Computed values

At the r2SCAN level, an O atom (bonded to 2 In and 1 Ga; to 1 In, 1 Ga and 1 Zn without the defect; 2.45 Å from the defect) at interstitial H (charge +1; as a hydroxyl; nearest metals Zn at 2.6 Å, In at 2.7 Å, In at 2.8 Å, Ga at 3.2 Å and Ga at 3.2 Å) in low-density amorphous InGaZnO4 (5.53 g/cm³) (remark: not checked against measurements; a learned potential made the glass; includes a lasting rearrangement of the glass; without the cell's charged background, about 0.2 eV higher per unit of positive charge; with the core hole its sign may differ) shows an initial-state O 1s binding-energy shift (relative to its element's mean in the defect-free film) of 0.28 eV and an initial-state O 1s binding-energy shift (relative to the same atom without the defect) of 0.17 eV.